Computed values

## α-SnSe (Pnma)
HSE06 hybrid DFT results
computed band gap: 0.87 eV
observed: band gap = 0.9 eV (orthorhombic)

## As1 B1 S3 (#198)
r2SCAN meta-GGA results
volume: 30.7 Å³ per atom

## Mo2O5 (Cmmm)
DFT (PBEsol) results
computed band gap: 0.00 eV

## Mg1 Ni6 O7 (#148)
r2SCAN+rVV10 results
volume: 9.0 Å³ per atom

## CaEuSi2P4 (I-4)
r2SCAN+rVV10 results
bulk modulus: 63 GPa

## Li3TlSnSe4 (P-42m)
r2SCAN meta-GGA results
volume: 30.8 Å³ per atom

## Gd2Cl3 (C2/m)
r2SCAN+rVV10 results
shear modulus: 19.3 GPa
Young's modulus: 49 GPa

## Cs3Sb7 (Cm)
HSE06 with spin-orbit coupling results
band gap with spin-orbit coupling in HSE06: 1.69 eV
spin splitting at the valence edge in HSE06: 4 meV
Rashba coefficient of the valence edge in HSE06: 0.10 eV Å
share of the valence edge's spins on one axis in HSE06: 55 %
overall share of the valence edge's spins on one axis in HSE06: 55 %
spin splitting at the conduction edge in HSE06: 7 meV

## Li4Mg3Hg (R3m)
r2SCAN meta-GGA results
density: 3.25 g/cm³
cohesive energy: 1.64 eV/atom
states at Fermi level: 0.33 per eV per atom

## MgMn2Cr2O8 (Imm2)
r2SCAN+U results
magnetic moment: 0.00 μB per atom

## Eu1 O6 Sb1 Sr2 (#148)
r2SCAN meta-GGA results
volume that the moments add: 0.31 %
magnetic deformation: 0.26 %

## CuNiO(SO4) (P-1)
r2SCAN+U results
density: 4.15 g/cm³